When CsClF2 in Pnnm is calculated with LDA, the computed smallest direct gap is 3.889 eV.

When substitutional Br on the Cl site in a sheet of LiO2Cl (1 in every 8 substituted) is calculated with HSEsol (remark: doubtful), the ionization potential is 6.20 eV.

When a (001)-oriented Cu2PdPt8 surface in C2/m (11.8 Å thick) is calculated with r²SCAN+rVV10, the density of states within about 0.2 eV of the Fermi level is 1.162 states/eV per atom.

We ran r2SCAN on the (11-20) surface of CdHg3ZnTe5 in R3m (9.1 Å film) and found that its computed smallest direct gap is 1.258 eV.

When Ge substituting for Al (site 1 of 2) in RhNiAl2 in P4/mmm (1 in 12) is calculated with HSE06, the density of states within about 0.4 eV of the Fermi level is 0.380 states/eV per atom.

We ran LDA on the (11-20) surface of NaZrS2 in R-3m (3.6 Å film) (remark: doubtful: it includes the strain energy of another functional's geometry) and found that its surface energy is 0.87 J/m².

When a (010)-oriented PbIn2HgCl4 surface in C2/m (4.3 Å thick) is calculated with PBEsol, the ionization potential is 5.63 eV.

We ran r2SCAN on a neutral Mo vacancy (next to 1 Mo, 4 Ta and 3 W) in Ta3W2Mo4 in P-3m1 (36-atom cell) and found that its mean outward shift of the defect site's first shell of neighbours is -0.054 Å and its largest shift of a host atom is 0.141 Å.

When Cm3CdO4 in Pm-3m is calculated with PBEsol (remark: not the ground state; doubtful), the density of states within about 0.4 eV of the Fermi level is 0.809 states/eV per atom and the spin polarisation near the Fermi level is -67.69 %.

We ran optB88-vdW on the (10-10) surface of hcp Ba in P63/mmc (7.5 Å film) and found that its work function is 2.46 eV. Experiment gives Ba (Im-3m) a work function of 2.51 eV (average of reported values).

When substitutional Pd on the Au site (13-fold site) in Au4Ni3 in I4/mmm (1 in every 20 substituted) is calculated with optPBE-vdW, the density of states within about 0.4 eV of the Fermi level is 1.185 states/eV per atom, the spin polarisation near the Fermi level is -27.42 %, the net spin moment of the cell is 5.139 μB and the largest spin moment on one atom is 0.533 μB.

We ran PBEsol on AgZnCdGaTe4 in Pm and found that its volume is 30.5 Å³ per atom.